DFT results

Q: What does r²SCAN ΔSCF give for an In atom (neighbours O at 2.10, 2.13, 2.14 and 2.19 Å; H at 1.83 Å; nearest metal Zn at 2.99 Å; 1.83 Å from the defect) at an O vacancy holding two H (charge +2; as one H on metal and a hydroxyl; the missing O was bonded to 2 In and 2 Zn; nearest metals In at 1.9 Å, In at 2.1 Å, Zn at 2.4 Å, Zn at 3.1 Å and Ga at 3.6 Å) in low-density non-crystalline InGaZnO4 (mass density 5.53 g/cm³) (remark: not checked against measurements; a learned potential made the glass; without the cell's charged background, about 0.2 eV higher per unit of positive charge)?
A: The In 3d core-level shift (CLS) from the mean In binding energy in the pristine film is 0.74 eV.